Simulation summary

crystal & space group & system & theory & remark & result \\
\hline
gas-phase reaction Mo(MeCp)(CO)(NO) + SiH3OH → MoH(OSiH3)(MeCp)(CO)(NO) & - & second reactant: a molecular model of a lone silanol, in its smallest model; surface modeled: silica & ωB97X-D3(BJ) & - & reaction entropy at 298 K and 1 bar -178.8 J/(mol K); zero-point contribution to the reaction enthalpy 0.1 kJ/mol \\
unimolecular gas-phase decomposition of GeH$_3$(SH) to GeH$_3$ + SH & - & - & PBE0-D3(BJ)//ωB97X-D3(BJ) & not checked against measurements & bond dissociation energy at 0 K 3.27 eV \\
chlorine substituted for titanium at the (131) twin boundary in C54-structured TiSi$_2$ & - & solute coverage of one atom per 0.73 nm², a < b < c setting & DFT (PBEsol) & not checked against measurements; a lower, rearranged form isn't counted & Rice-Wang change in the work of separation per solute atom (negative if embrittling) (solute at its most stable site on either fracture surface) -4.37 eV \\
model of the native oxide film on cobalt, wurtzite CoO(0001) with bridging OH at a surface density of 5.7 nm⁻² & - & reaction Ru(EtCp)2 → C14H17Ru* + H* (by C-H scission; Ru(EtCp)2 = bis(ethylcyclopentadienyl)ruthenium) at a full inhibitor layer of butanethiol (bound by BuSH + OH* → C4H9S* + H2O; 5.7 per nm²), less one molecule per cell,, 10 Pa gas pressure, 1.40 nm² cell & transition-state theory on r2SCAN+rVV10 & not checked against measurements; from a constrained structure, not a true saddle; with estimated vibrations & Arrhenius activation energy of the reaction from the adsorbed state (250 °C) 3.05 eV; log10 of the prefactor of the reaction from the adsorbed state in s⁻¹ (250 °C) 13.2; log10 of the rate constant of the reaction from the adsorbed state in s⁻¹ (250 °C) -16.2; log10 of the reaction probability per collision (250 °C) -29.7 \\
amorphous HfO2 with 6.7 OH per nm² & - & reaction [C6H6N]* + Hf(OtBu)4 → OtBu* + [C6H6N]Hf(OtBu)3 (Hf(OtBu)4 = tetrakis(tert-butoxo)hafnium) at a full inhibitor layer of aniline (bound by aniline + OH* → C6H6N* + H2O; 4.2 per nm²), less one molecule per cell,, 1.19 nm² cell & optB88-vdW//r2SCAN+rVV10 & not checked against measurements; an unconfirmed saddle; one patch of a glass that a learned potential made & transition-state energy (relative to the separated reactants) 0.38 eV \\
Y-doped CaTiO$_3$ perovskite with 1 Y on Ti sites and 1 interstitial hydrogen per 8 f.u. & - & stress-free P1 cell, most stable ordering found, pseudocubic frame with a ≤ b ≤ c & DFT (PBEsol) & not checked against measurements; includes local shifts around the defects & mean polar displacement of Ti along a 0.008 Å; mean polar displacement of Ti along b 0.006 Å; mean polar displacement of Ti along c 0.119 Å \\
α-alumina & - & $\mathrm{O_{i}}$-$\mathrm{H_{i}}$, charge +1, atom: Al with 6 O at 1.76 to 2.29 Å, 2.1 Å from the defect & PBEsol ΔSCF on r2SCAN geometries & such values missed their lab check, which had only other elements & core-level Al 2p binding-energy shift (relative to the perfect crystal) 0.67 eV \\
peroxide-type STH defect (q = +2) in a-InGaZnO$_4$ (low density, 4.75 g cm⁻³) & - & on atoms within a few Å of an O site at the VBM, initially bonded to Zn (1.85 Å), Zn (1.91 Å) and In (2.08 Å), E$_F$ at the CBM, relative to the defect-free film & HISS & a learned potential made the glass; not checked against measurements, and a related check on crystals missed; one site in one model; includes a lasting rearrangement of the glass & formation energy (charge +2) 4.95 eV \\
alpha-quartz silica & - & $\mathrm{Se_{O}}$, charge -1, spin 1/2, about C1 symmetry, nucleus: Se with 2 Si at 2.15 to 2.43 Å, part of the defect, 2.43 Å from the atom with the most spin & r2SCAN on HSE06 geometries & this charge is never the stable one & net spin on the atom (in its Voronoi cell) 0.220 electrons \\
β-silicon nitride & - & $\mathrm{Re_{Si}}$, spin magnetic moments of 0 and 1 μB in charge states -1 and -2, respectively, metastable in charge state -2 & DFT (r2SCAN) & one charge is never the lowest (negative U); the carrier changes its orbital on the way; such barriers missed their lab check, and real ones can be far lower & Marcus capture barrier (electron capture at charge -1) 0.01 eV \\
reaction Al(CH$_3$)$_2$ClI* + ScI$_2$* → Al(CH$_3$)ClI* + Sc(CH$_3$)I$_2$* on the Al/Sc-terminated Al$_3$Sc(111) surface & - & - & r2SCAN+rVV10//rev-vdW-DF2 & the same calculation in rev-vdW-DF2 missed its lab check; close to its periodic image, so may depend on the cell's size; the barrier may be too low, as DFT didn't follow the whole path; a lower minimum lies just before the saddle; only an estimate, as no saddle converged & activation barrier from the separately adsorbed reactants 1.14 eV \\
amorphous 4:2:3 indium-gallium-zinc oxide & - & O atom (bonded to 2 In and 2 Ga; to 1 In and 2 Ga without the defect; 3.98 Å from the defect) at interstitial H (charge -1; as a hydroxyl; nearest metals In at 2.4 Å, In at 2.5 Å, Ga at 2.9 Å, Ga at 2.9 Å and In at 3.1 Å) & LAK on r2SCAN geometries & such values missed their lab check; a learned potential made the glass; it may ionize in a larger cell; metals trap two of the electrons, and in HSE06 such forms are almost never as stable as charge +1; includes a lasting rearrangement of the glass & quadrupole coupling C_Q of ¹⁷O 2.45 MHz \\
C at the Σ3(112)[1$\bar{1}$0] symmetric tilt GB in fcc Cu & - & interstitial site, solute coverage 3.19 atoms/nm² & PBEsol + Landauer transport & the same calculation in r2SCAN missed its lab check on pure metals' clean boundaries; may not be converged & specific resistance added to the clean boundary's 0.282 fΩ m²; specific resistance 0.386 fΩ m²; mean electron reflection probability 30.3 %; Landauer conductance per area 0.7859 ×10¹⁵ S/m² \\
Pd_i (intralayer) in free-standing monolayer 2H-WSe$_2$ & - & - & hybrid DFT (HSE06) & - & most stable charge with Fermi level in mid gap 0.00 e; highest stable charge 1 e; lowest stable charge -2 e \\
3C-SiC & F-43m & B on C's site, 3C polytype, charge 0, spin 1/2, about C1 symmetry, nucleus: C with 4 Si at 1.89 to 1.91 Å, 3.04 Å from the atom with the most spin & PBEsol on HSE06 geometries & - & isotropic ¹³C hyperfine coupling a 8.87 MHz; axial ¹³C hyperfine coupling b (A∥ = a + 2b) 6.24 MHz; net spin on the atom (in its Voronoi cell) 0.059 electrons \\
B-niobium pentoxide & #15 & $\mathrm{P_{O}}$, Wyckoff position 4e, coordinated by 2 Nb at 1.93 Å on average & r2SCAN with HSE06 band edges + a polaron self-interaction correction & a charge may not be stable; the host's gap is unsure; this method missed its lab check & transition level above valence band (+5/+4) 3.19 eV; transition level below conduction band (+5/+4) 0.87 eV \\
indium zinc oxide (amorphous, 1 In per 1 Zn) & - & O atom (bonded to 2 In and 1 Zn; 3.49 Å from the defect) at interstitial H (charge -1; as a hydroxyl; nearest metals In at 2.6 Å, In at 2.7 Å, In at 2.7 Å, Zn at 2.9 Å and Zn at 3.1 Å) & DFT (r2SCAN) & not checked against measurements; a learned potential made the glass; metals trap two of the electrons, and in HSE06 such forms are almost never as stable as charge +1; includes a lasting rearrangement of the glass; without the cell's charged background, about 0.2 eV higher per unit of positive charge; with the core hole its sign may differ & initial-state O 1s binding-energy shift (relative to its element's mean in the defect-free film) -0.10 eV; initial-state O 1s binding-energy shift (relative to the same atom without the defect) 0.21 eV \\
tetragonal TiGeSb & #129 & r2SCAN-optimized geometry & DFT (r2SCAN) & - & mean Fermi velocity 5.67 ×10⁵ m/s \\
W(110) (clean surface) & - & MoO2Cl2 adsorbed on a full inhibitor layer of butanethiol (bound by BuSH → C4H9* + S* + ½ H2; 2.7 per nm²), slab cell with a surface area of 1.48 nm² & transition-state theory on r2SCAN+rVV10 & not checked against measurements; the adsorbed precursor is ionized, so this holds only at about one per cell; with estimated vibrations & Arrhenius activation energy of molecular desorption (400 °C) 0.78 eV; log10 of the prefactor of molecular desorption in s⁻¹ (400 °C) 16.4; log10 of the rate constant of molecular desorption in s⁻¹ (250 °C) 8.8; log10 of the rate constant of molecular desorption in s⁻¹ (400 °C) 10.6; log10 of the rate constant of molecular desorption in s⁻¹ (550 °C) 11.6 \\
diamond cubic Si & Fd-3m & 300 K, relaxation-time approximation & HSE06 (partly with r2SCAN force constants) + Boltzmann transport (3- and 4-phonon and isotope scattering) & - & phonon mean free path (below which 10% of the heat is carried) 49 nm; phonon mean free path (below which 50% of the heat is carried) 520 nm; phonon mean free path (below which 90% of the heat is carried) 15000 nm \\
an interstitial O2 molecule in amorphous In-Ga-Zn oxide (In:Ga:Zn = 2:3:1) & - & at a site beside a void where it rests at charge 0 as a triplet O2 molecule, with O bonded to no metal, and O bonded to no metal & DD-PBE0 & a learned potential made the glass; not checked against measurements, and a related check on crystals missed; one site in one model; includes a lasting rearrangement of the glass & transition level below conduction band (0/-2) 1.29 eV; transition level below conduction band (-1/-2) 1.30 eV \\
Ru_2 on β-Mo$_2$N-structured tetragonal W$_2$N(001), bare surface & - & lowest-lying isomer found, unreacted with the support & r2SCAN+rVV10 & this method missed its lab check; rests on an intact structure that is metastable against reacting with the surface; the slab's magnetism may be an artefact; the surface is metastable, as it has a lower form & binding energy per atom against isolated adatoms (positive if bound) -0.10 eV; energy to detach one atom as an isolated adatom -0.20 eV; energy per atom relative to the bulk metal 1.15 eV; binding energy per atom against free atoms (positive if bound) 5.52 eV \\
amorphous In-Ga-Zn oxide (In:Ga:Zn = 10:1:1) & - & O atom (bonded to 3 In and 1 Zn; 3.29 Å from the defect) at interstitial H (charge +1; as a hydroxyl; nearest metals In at 2.6 Å, In at 2.6 Å, Ga at 2.7 Å, In at 3.1 Å and Zn at 3.2 Å) & DFT (r2SCAN) & not checked against measurements; a learned potential made the glass; without the cell's charged background, about 0.2 eV higher per unit of positive charge; with the core hole its sign may differ & initial-state O 1s binding-energy shift (relative to its element's mean in the defect-free film) 0.01 eV; initial-state O 1s binding-energy shift (relative to the same atom without the defect) -0.02 eV \\
reaction Ru(EtCp)2(g) + SiH3N(CH3)2(g) → RuSi(s) + 2 cyclo[C(CHCH3)CHCHCHCH](g) + CH3NCH2(g) + 3 H2(g) & - & - & ωB97M-V with measured sublimation enthalpies and rev-vdW-DF2's formation energy of the solid & this method missed its lab check & reaction enthalpy at 298 K 2.61 eV \\
bixbyite indium oxide & #206 & $\mathrm{Cu_{i}}$, charge +1, defect conc. 1E20 cm-3, w/o free-carrier scattering & r2SCAN + T-matrix and Boltzmann transport & this method missed its lab check on dopants that give free carriers; the defect's scattering is probably a little low; rough, as an atom is too loosely held to be harmonic & reduction of the lattice thermal conductivity at 300 K 45 %; added thermal resistivity at 300 K 60 m K/kW \\
the reaction Al(Me-amd)Cl* → Al(Me-amd)* + Cl* on Al-terminated RuAl(100) & - & Me-amd: N,N'-dimethylacetamidinate & r2SCAN+rVV10//rev-vdW-DF2 & this method puts whole depositions too far uphill & reaction energy (each species adsorbed separately) 0.40 eV \\
gas-phase reaction Si(OiPr)4 → Si(OH)(OiPr)3 + propene & - & - & PBE0-D3(BJ) & not checked against measurements & activation enthalpy at 298 K (one step) 244.3 kJ/mol; activation entropy at 298 K and 1 bar (one step) 21 J/(mol K) \\
one K atom on a substrate-free GaSe single layer with an isolated Se vacancy in the uppermost Se plane & - & - & RPBE on r2SCAN+rVV10 geometries & not checked against measurements; may not be converged & barrier to pass through the sheet from where it lands (from above) 3.15 eV; barrier to pass through the sheet from where it lands (from below) 3.16 eV \\
reaction of adsorbed MoCl$_5$ with adsorbed B to give adsorbed MoCl$_4$ and adsorbed BCl on Mo(110) pre-covered with 23.2 B atoms per nm² & - & lateral cell area: 1.12 nm² & harmonic transition-state theory on optB88-vdW//rev-vdW-DF2 & the same calculation in rev-vdW-DF2 missed its lab check on clean surfaces' barriers; an adsorbed state may be short-lived; the barrier may be too low, as DFT didn't follow the whole path; DFT didn't follow the whole path & log10 of the backward rate constant in s⁻¹ (300 °C, per site at unit coverages) -14.1 \\
aqueous reaction Si(OH)$_3$-N(SiH$_3$)$_2$ + HF + CH3COOH (Si–N cleavage, silicon nitride cluster model) & - & with 3 extra water molecules treated explicitly, 1 mol L⁻¹ preassembled etchant, via an associative pathway & PBE0-D3(BJ)/SMD//B3LYP-D4 & this method missed its lab check & Gibbs energy of the product complex relative to the separated reactants (25 °C) -26.4 kJ/mol \\
Be–Co pair (neutral atoms, isolated) & - & state: lowest found, energy reference: free atoms & scalar-relativistic LDA & not checked against measurements & interaction energy (0.1 Å apart) 7785.2 eV; interaction energy (0.125 Å apart) 5442.0 eV; interaction energy (0.15 Å apart) 3982.7 eV; interaction energy (0.2 Å apart) 2298.9 eV; interaction energy (0.25 Å apart) 1413.0 eV; interaction energy (0.3 Å apart) 914.4 eV \\
amorphous 3:1:2 indium-gallium-zinc oxide & - & In atom (with a share of the trapped electrons; neighbours O at 2.05, 2.10 and 2.15 Å; nearest metal In at 2.81 Å; 3.07 Å from the defect) at interstitial H (charge -1; as a hydroxyl; nearest metals In at 2.6 Å, In at 2.6 Å, Ga at 2.7 Å, Zn at 2.8 Å and In at 3.1 Å) & DFT (r2SCAN) & a learned potential made the glass; it may ionize in a larger cell; metals trap two of the electrons, and in HSE06 such forms are almost never as stable as charge +1 & gain of s electrons in the atom's sphere (relative to the same atom without the defect) 0.18 \\